Simulation summary

With HSE06 hybrid DFT, we obtain for CuMgSrSi2 in I-4m2 an energy of formation of -0.32 eV/atom.

With DFT (PBEsol), we obtain for TlKSi in P-6m2 an elastic constant C33 of 31.70 GPa, an elastic constant C44 of 8.06 GPa, a Poisson's ratio (Hill average) of 0.241, a longitudinal speed of sound in a polycrystal of 3.148 km/s, a transverse speed of sound in a polycrystal of 1.839 km/s and an elastic Debye temperature of 192.2 K.

Calculations on BiBaSbO6 in P312 (fixed BaBiAsO6 cell) with DFT (PBEsol) yield a static permittivity of 10.4.

Calculations on KCN in Pmmn (+2.25% shear strain between [001] and [100]) with r2SCAN+D3(BJ) yield a lowest optical phonon at the zone centre (negative if imaginary) of 54.42 cm⁻¹, a mean electronic relative permittivity of 2.048 and a long-wavelength refractive index (mean over directions) of 1.431. In experiments on unstrained KCN (cubic, Fm-3m), the refractive index is 1.41 (at 589 nm).

With GFN1-xTB (tight binding), we obtain for 4H-germanium (uniaxial ε_[11-20] = -2.4%, ε⊥ = 0) (remark: without LO-TO splitting) a top optical phonon of 243 cm-1. As measured, unstrained Ge (diamond, Fd-3m) has a highest zone-centre phonon of 300.7 cm⁻¹ (single crystal, 298 K, Raman scattering).

With HSE06 hybrid DFT, we obtain for Zr4Ti2B3C in C2 (remark: without LO-TO splitting) a top optical phonon of 617 cm-1.

Calculations on hafnium zirconate (HfZrO4) in Pmn21 (+3% uniaxial strain parallel to [100]) with PET-OMAD-S (machine-learned potential) yield a volume of 10.0 Å³/atom.

Calculations on AlSc3O in P63/mmc with HSE12 (remark: without LO-TO splitting) yield a top optical phonon of 590 cm-1.

Calculations on Y10PN in P2/m (+1% biaxial strain in the (001) plane) with r2SCAN meta-GGA yield a longest distance from Y to its first shell of neighbours of 3.917 Å and a strain normal to the (001) plane of -0.417 %.

With PET-OMAD-S (machine-learned potential), we obtain for MgAgPdPt in Pmmm a lowest optical phonon at the zone centre (negative if imaginary) of 104.0 cm⁻¹.

Calculations on Ge3Si5 in P-4m2 with rev-vdW-DF2 yield a calculated smallest direct gap of 0.609 eV.

Calculations on ScPOTeSe2 in P1 (fixed AlPOTeSe2 cell) with r2SCAN meta-GGA (remark: without LO-TO splitting) yield a top optical phonon of 920 cm-1.

With HISS, we obtain for BaSrGa in F-43m a lowest optical phonon at the zone centre (negative if imaginary) of 94.32 cm⁻¹.

With r2SCAN meta-GGA, we obtain for CdCs2Cl2Br2 in I4/mmm (remark: without LO-TO splitting) a top optical phonon of 208 cm-1.

With rVV10, we obtain for PtHfS4 in P-3m1 (biaxially strained by -1% in the (0001) plane) an energy relative to the unstrained cell of 2.492 meV/atom and a mean in-plane stress, positive in tension of -1.870 GPa.

Calculations on ZnCu2SiSe2Te2 in C2 with DFT (PBEsol) yield a calculated smallest direct gap of 0.344 eV.

With DFT (PBEsol), we obtain for Pb5Se4Te in C2/m (+0.75% uniaxial strain parallel to [001]) a volume of 29.4 Å³/atom.

Calculations on TaPt in Cmcm (+1.5% biaxial strain in the (010) plane) with r2SCAN meta-GGA yield a longest distance from Ta to its first shell of neighbours of 2.844 Å and a strain normal to the (010) plane of -1.224 %.

Calculations on AlW2Mo5 in I4/mmm with PET-OMat-S (machine-learned potential) yield a shear modulus (Hill average) of 92.35 GPa, a Young's modulus (Hill average) of 244.6 GPa, an elastic constant C11 of 363.9 GPa, an elastic constant C12 of 168.2 GPa, an elastic constant C13 of 172.5 GPa and an elastic constant C33 of 337.2 GPa.

Calculations on NbW3Se7Te in P3m1 with vdW-DF-cx yield a density of states within about 0.4 eV of the Fermi level of 0.294 states/eV per atom.

With rev-vdW-DF2, we obtain for ScCsS2 in P-3m1 a calculated smallest direct gap of 1.897 eV.

With r2SCAN+SOC, we obtain for PtPd3Zn2Si4 in C2 a density of states within about 0.4 eV of the Fermi level of 0.282 states/eV per atom and an energy of mixing from ZnPt2Si2 and ZnPd2Si2 in the C2/m structure of -4.345 meV/atom.

Calculations on theta-aluminum(III) oxide (ε_biax = +2% in the (001) plane, all other strains zero) with r2SCAN meta-GGA yield an energy relative to the unstrained cell of 11.03 meV/atom and a mean in-plane stress, positive in tension of 9.137 GPa.

With HSE06 hybrid DFT, we obtain for yttrium orthoniobate (YNbO4) in P2/c (-1.2% uniaxial strain parallel to [100]) (remark: without LO-TO splitting) a top optical phonon of 831 cm-1. Experimentally, unstrained YNbO4 (M fergusonite (monoclinic), C2/c) has a highest zone-centre phonon of 832 cm⁻¹ (Raman-active modes only, Raman spectroscopy).

Calculations on Al3IrHf2 in R-3m with MACE-MPA-0 (machine-learned potential) yield a bulk modulus of 149 GPa.

With DFT (PBEsol), we obtain for Mo2HfSi2C5 in P3m1 (fixed TiMo2Si2C5 cell) a density of states within about 0.2 eV of the Fermi level of 0.347 states/eV per atom.

With DFT (PBEsol), we obtain for InGeI2Br in Cm (remark: without LO-TO splitting) a top optical phonon of 177 cm-1.

Calculations on Ga3Cu2Ta in P4/mmm with r2SCAN meta-GGA yield an energy of formation of -0.03 eV/atom.

With r2SCAN meta-GGA, we obtain for Al5P4Sb in I-4 (biaxially strained by -3% in the (001) plane) a lowest optical phonon at the zone centre (negative if imaginary) of 122.5 cm⁻¹, a mean lattice thermal conductivity at 300 K of 32.37 W/(m K), a lattice thermal conductivity across the c axis at 300 K of 32.40 W/(m K), a lattice thermal conductivity along the c axis at 300 K of 32.30 W/(m K) and a mean lattice thermal conductivity at 300 K with a single isotope of each element of 32.70 W/(m K).

With r2SCAN+D3(BJ), we obtain for magnesium metastannate (MgSnO3) in P21/m (biaxially strained by -3% in the (001) plane) a lattice constant a of 5.522 Å, a lattice constant b of 3.135 Å, a lattice constant c of 7.807 Å, a density of 4.865 g/cm³, a mean distance to the nearest neighbour of 1.955 Å and a shortest distance from O to its first shell of neighbours of 1.927 Å.

With HSE06 hybrid DFT, we obtain for Ga4ZnP4S in R3m (biaxially strained by +0.5% in the (11-20) plane) a calculated smallest direct gap of 2.403 eV.

With r2SCAN+rVV10, we obtain for AlAuNb in P-6m2 a density of states within about 0.2 eV of the Fermi level of 0.595 states/eV per atom, a mean Fermi velocity of 2.927 10⁵ m/s, a Drude plasma energy (mean over directions) of 3.093 eV, a Drude plasma energy (in the basal plane) of 3.219 eV, a Drude plasma energy (along c) of 2.826 eV and a resistivity times mean free path, ρλ (mean over directions) of 16.48 10⁻¹⁶ Ω m².